Formula  Space group  System  Theory  Ionization potential [eV]
(213̄1)-oriented Mn₂SiO₄ surface  No. 148  -  r2SCAN  5.0
wadsleyite (Mg2SiO4)  Imma  (001) surface  r2SCAN  7.0
(110)-oriented ordered Cd₀.₅Zn₀.₅S surface  No. 26  -  r2SCAN  6.2
(0001)-oriented TiGeO₃ surface  No. 148  -  r2SCAN+rVV10  5.6
(101̄)-oriented C₅H₅N₃S₃ surface  No. 15  -  r2SCAN+rVV10  5.4
(031)-oriented GaTi₄SbO₁₂ surface  No. 18  -  r2SCAN  7.2
(001)-oriented CdMnGeO₄ surface  No. 91  -  r2SCAN+U+rVV10  4.8
(210)-oriented SrMnO₂ surface  No. 33  -  r2SCAN  2.5
(0001)-oriented Fe₆SeO₁₂ surface  No. 148  -  r2SCAN  6.6
(100)-oriented CdSiN₂ surface  No. 33  -  r2SCAN  5.2
(010)-oriented Cd₂InSbTe₂ surface  No. 44  -  r2SCAN  5.1
(112̄0)-oriented CuSnCl₃ surface  No. 161  -  r2SCAN  5.2